Simulation summary

gaseous benzotriazole / CCSD(T)//ωB97X-D3(BJ) (remark: not checked against measurements; more diffuse functions might bind the anion more; the ion is at best metastable) / anion vertical detachment energy: -0.10 eV
gaseous BCl3(NMe3), name: trichloro(trimethylamine)boron / ωB97M-V//ωB97X-D3(BJ) (remark: not checked against measurements; the ion is at best metastable) / vertical detachment energy of the anion (weakly bound fragments): 1.76 eV